Computed values

Within DFT-r2SCAN, the (001) surface plane of orthorhombic Ca5Pb2O8 (calcium lead oxide) in Immm is found to have a surface energy σ of 0.62 J/m².
the tetragonal Ba3BN3 (210) surface in P4/mmm was studied in DFT-r2SCAN, where its surface energy σ equals 0.53 J/m².